Calculated properties

Mg3Al2O6 [R3m], +1.6% biaxial strain in the (0001) plane, other dimensions held
functional: PBE+D3
m_e*: 0.34 mₑ

PbSi2N4 [I-42d]
functional: PBE
m_e*: 0.27 mₑ

trigonal ordered MgCl1.5Br0.5 [P3m1]
functional: LDA
m_e*: 0.34 mₑ

WMo2S4Se2 [P3m1], +1.5% uniaxial strain along [1-100]
functional: rev-vdW-DF2
m_e*: 0.64 mₑ

rhombohedral MgZnHf2O6 [R3], (0001) biaxial strain, ε = -0.8%
functional: PBEsol
m_e*: 0.42 mₑ

InGaAl2O6 [Cm], +1% biaxial strain in the (001) plane, other dimensions held
functional: PBE
m_e*: 0.27 mₑ

tetragonal Rb2CaH2Cl2 [P4/mmm]
functional: r²SCAN+D3(BJ)
m_e*: 0.89 mₑ

Al3As2Sb [P3m1], +1% biaxial strain in the (10-10) plane
functional: PBEsol
m_e*: 0.09 mₑ